Simulation summary

PBEsol predicts that HfZr2Ti4N7 (R3m, #160) has an electronic density of states near the Fermi level (within about 0.4 eV) of 0.376 states/eV per atom.
PBEsol+DMFT gives Ag substituting for V (site 3 of 3) in V5S8 (C2/m) (1 in 10) a largest long-lived d-shell local moment in the paramagnetic state of 1.638 μB and a max. instantaneous d moment of 2.283 μB.
PET-OMat-S (machine-learned potential) gives Rb5TlCl2Br4 (Cm, #8) a polycrystalline transverse sound velocity of 1.370 km/s and an elastic Debye temperature θ_D of 132.3 K.
BEEF-vdW predicts that Sr4Cu2Al3 (C2/m, #12) has an electronic density of states near the Fermi level (within about 0.2 eV) of 0.658 states/eV per atom.